DFT results

NiSi2 in Fm-3m, randomly placed P atoms on Si sites, 12.1 per 100 lattice sites, or 18% of the Si sites; GGA-PBEsol; density: 4.87 g/cm³; volume change from the perfect crystal with as many sites (uncertain by 0.5 points or more): 1.0 %
Si+Sn co-substituted ZrO2 with the tetragonal P42/nmc structure (cation-site fractions: 6.25% Si, 6.25% Sn), stress-free, one quasi-random Zr28Si2Sn2O64 cell; r²SCAN+rVV10 (remark: the tetragonal cell is distorted, and is tetragonal only on average); density: 5.977 g/cm³
t-ZrO2 (space group P42/nmc) with 6.25% Sc on cation sites, 1.56% compensating V_O and 3.12% uncompensated V_O, each per O site, stress-free, one quasi-random Zr30Sc2O61 cell; r²SCAN+rVV10; density: 5.932 g/cm³; effective polar phonon frequency: 230 cm-1
tetragonal (P42/nmc) Hf0.5Zr0.5O2 with Al on 6.25% of the cation sites and compensating vacancies on 1.56% of the O sites, clamped to the polar phase's (111) plane at 0% biaxial strain, in its own lowest orientation, one quasi-random Hf15Zr15Al2O63 cell; r²SCAN+rVV10 (remark: the tetragonal cell is distorted, and is tetragonal only on average); density: 7.941 g/cm³; effective polar phonon frequency: 199 cm-1
Mg/Ti co-substituted wurtzite AlN with cation-site fractions of 8.33% Mg and 8.33% Ti, stress-free, one quasi-random Al40Mg4Ti4N48 cell; r²SCAN+rVV10; density: 3.306 g/cm³; effective polar phonon frequency (perpendicular to c): 650 cm-1; effective polar phonon frequency (along c): 567 cm-1
P21/c ZrO2 with 12.5% of the cations replaced by Gd and 12.5% by Ta, stress-free, one quasi-random Zr24Gd4Ta4O64 cell; r²SCAN+rVV10; density: 6.713 g/cm³; effective polar phonon frequency: 333 cm-1
Hf0.5Zr0.5O2 (polar orthorhombic Pca2₁) doped with Mg on 6.25% of the cation sublattice and charge-balanced by vacancies on 3.12% of O sites, (001) film at 0% biaxial strain, one quasi-random Hf15Zr15Mg2O62 cell; r²SCAN+rVV10; density: 7.895 g/cm³; effective polar phonon frequency: 298 cm-1
W2N in I41/amd, randomly placed Si atoms on W sites, 12.0 per 100 lattice sites, or 18% of the W sites; GGA-PBEsol (remark: many defects may have changed form on relaxing; not fully relaxed); density: 15.3 g/cm³; volume change from the perfect crystal with as many sites (uncertain by 0.5 points or more): -0.4 %
Y-substituted wurtzite Zn0.67Mg0.33O (cation-site fraction 12.5%) with compensating cation vacancies (cation-site fraction 6.25%), stress-free, one quasi-random Zn23Mg16Y6O48 cell; r²SCAN+rVV10; density: 4.596 g/cm³; effective polar phonon frequency (perpendicular to c): 374 cm-1; effective polar phonon frequency (along c): 316 cm-1
solid Al2(C5H9O2)2(C4H9)4 (C5H9O2 has SMILES [O-]CC1CCCO1, C4H9 has SMILES [CH2-]C(C)C), molecular crystal, space group P-1, 1 formula unit per primitive cell; rev-vdW-DF2; density: 1.132 g/cm³
HfO2 in the polar orthorhombic (Pca2₁) phase with anion-site N (3.12%) and compensating vacancies on 1.56% of the O sites, (111) film at +2% biaxial strain, Hf32O61N2 cell; r²SCAN+rVV10; density: 10.244 g/cm³; effective polar phonon frequency: 289 cm-1
Sn-substituted wurtzite Zn0.67Mg0.33O (cation-site fraction 2.08%) with compensating cation vacancies (cation-site fraction 2.08%), stress-free, one quasi-random Zn30Mg16SnO48 cell; r²SCAN+rVV10; density: 4.770 g/cm³; effective polar phonon frequency (perpendicular to c): 432 cm-1; effective polar phonon frequency (along c): 350 cm-1
wurtzite GaN with Sc on 25% of the cation sites, (0001) film at -2% biaxial strain, one quasi-random Ga36Sc12N48 cell; r²SCAN+rVV10; density: 5.491 g/cm³; effective polar phonon frequency (perpendicular to c): 564 cm-1; effective polar phonon frequency (along c): 516 cm-1
amorphous Ti60Ni40, without spin; r²SCAN (remark: not checked against measurements; a learned potential made the glass); density: 6.07 g/cm³; density of states at the Fermi level: 1 states/(eV atom)
dimolybdenum nitride in #141, random substitution of molybdenum by aluminum, 6.2 per 100 lattice sites, or 9% of the Mo sites; GGA-PBEsol (remark: the perfect host distorts too; even the perfect host changes shape in PBEsol, so it may not keep this structure); density: 9.10 g/cm³; volume change from the perfect crystal with as many sites (uncertain by 0.5 points or more): -1.3 %
tetragonal (P42/nmc) ZrO2:Ga with Ga at a cation-site fraction of 6.25% and compensating V_O at an O-site fraction of 1.56%, clamped to the polar phase's (111) plane at +3% biaxial strain, in its own lowest orientation, one quasi-random Zr30Ga2O63 cell; r²SCAN+rVV10 (remark: the tetragonal cell is distorted, and is tetragonal only on average); density: 5.853 g/cm³; effective polar phonon frequency: 217 cm-1
HfO2:Al (6.25 cat%) in the monoclinic P21/c phase with compensating V_O on 1.56% of sites, clamped to the polar phase's (111) plane at 0% biaxial strain, in its own lowest orientation, one quasi-random Hf30Al2O63 cell; r²SCAN+rVV10 (remark: the monoclinic phase is strongly distorted); density: 9.636 g/cm³; effective polar phonon frequency: 266 cm-1
tetragonal (P42/nmc) ZrO2:Mg with Mg at a cation-site fraction of 6.25% and compensating V_O at an O-site fraction of 3.12%, clamped to the polar phase's (111) plane at +2% biaxial strain, in its own lowest orientation, one quasi-random Zr30Mg2O62 cell; r²SCAN+rVV10 (remark: the tetragonal cell is distorted, and is tetragonal only on average); density: 5.766 g/cm³; effective polar phonon frequency: 261 cm-1
tetragonal Hf0.5Zr0.5O2 in P42/nmc with Mo at 12.5% of the cation sites and cation vacancies at 6.25% of the cation sites for charge neutrality, stress-free, one quasi-random Zr14Hf12Mo4O64 cell; r²SCAN+rVV10 (remark: the tetragonal cell is distorted, and is tetragonal only on average); density: 7.424 g/cm³; effective polar phonon frequency: 259 cm-1
monoclinic (P21/c) HfO2 with uncompensated vacancies on 1.56% of the O sites, stress-free, Hf32O63 cell; r²SCAN+rVV10; density: 10.206 g/cm³; effective polar phonon frequency: 349 cm-1
polar orthorhombic (Pca21) Hf0.5Zr0.5O2 with Ba on 3.12% of the cation sites and compensating vacancies on 1.56% of the O sites, (111) film at -3% biaxial strain, one quasi-random Zr16Hf15BaO63 cell; r²SCAN+rVV10; density: 8.407 g/cm³; effective polar phonon frequency: 317 cm-1
polar orthorhombic (Pca21) HfO2 with Y on 3.12% of the cation sites and Ta on 3.12% of the cation sites, stress-free, one quasi-random Hf30YTaO64 cell; r²SCAN+rVV10; density: 10.390 g/cm³; effective polar phonon frequency: 309 cm-1
Ti5Si3 in P63/mcm, randomly placed Si atoms on Ti sites, 6.2 per 100 lattice sites, or 10% of the Ti sites; GGA-PBEsol; density: 4.38 g/cm³; volume change from the perfect crystal with as many sites (uncertain by 0.5 points or more): -1.3 %
Ta2N in P-3m1, randomly placed Ta vacancies, 6.1 per 100 lattice sites, or 9% of the Ta sites; GGA-PBEsol; density: 14.7 g/cm³; volume change from the perfect crystal with as many sites (uncertain by 0.5 points or more): -1.8 %
tetragonal (P42/nmc) Hf0.5Zr0.5O2 with Be on 3.12% of the cation sites and compensating vacancies on 1.56% of the O sites, clamped to the polar phase's (001) plane at 0% biaxial strain, in its own lowest orientation, one quasi-random Zr16Hf15BeO63 cell; r²SCAN+rVV10 (remark: the tetragonal cell is distorted, and is tetragonal only on average); density: 7.993 g/cm³; effective polar phonon frequency: 244 cm-1
wurtzite Zn0.67Mg0.33O with Li on 8.33% of the cation sites and compensating vacancies on 4.17% of the O sites, stress-free, one quasi-random Zn28Mg16Li4O46 cell; r²SCAN+rVV10; density: 4.385 g/cm³; effective polar phonon frequency (perpendicular to c): 436 cm-1; effective polar phonon frequency (along c): 396 cm-1
Si-substituted wurtzite Al0.67Sc0.33N (cation-site fraction 6.25%) with compensating cation vacancies (cation-site fraction 2.08%), stress-free, one quasi-random Al28Sc16Si3N48 cell; r²SCAN+rVV10; density: 3.372 g/cm³; effective polar phonon frequency (perpendicular to c): 601 cm-1; effective polar phonon frequency (along c): 488 cm-1
Al,Ce-codoped m-ZrO2 (P21/c), 6.25% Al and 3.12% Ce per cation site, compensating V_O on 1.56% of O sites, stress-free, one quasi-random Zr29Al2CeO63 cell; r²SCAN+rVV10; density: 5.737 g/cm³; effective polar phonon frequency: 339 cm-1
w-Ga0.75Sc0.25N with 12.5% O on the anion sublattice and 4.17% compensating vacancies on the cation sublattice, stress-free, one quasi-random Ga34Sc12N42O6 cell; r²SCAN+rVV10; density: 5.168 g/cm³; effective polar phonon frequency (perpendicular to c): 537 cm-1; effective polar phonon frequency (along c): 450 cm-1
tetragonal P42/nmc Hf0.25Zr0.75O2 with Ge substituting 6.25% of the cations, stress-free, one quasi-random Zr23Hf7Ge2O64 cell; r²SCAN+rVV10; density: 7.030 g/cm³
ZrO2 (polar orthorhombic Pca2₁) doped with Be on 3.12% of the cation sublattice and charge-balanced by vacancies on 1.56% of O sites, (111) film at 0% biaxial strain, one quasi-random Zr31BeO63 cell; r²SCAN+rVV10; density: 5.887 g/cm³; effective polar phonon frequency: 301 cm-1
tantalum metal in #229, randomly distributed B interstitials, 3.0 per 100 lattice sites; GGA-PBEsol; density: 16.9 g/cm³; volume change from the perfect crystal with as many sites (uncertain by 0.5 points or more): 1.7 %